Simulation summary

We ran r²SCAN+D3(BJ)-ATM on Y2SnTe4 (#12) (remark: doubtful) and found that its electron effective mass m* is 0.30 mₑ.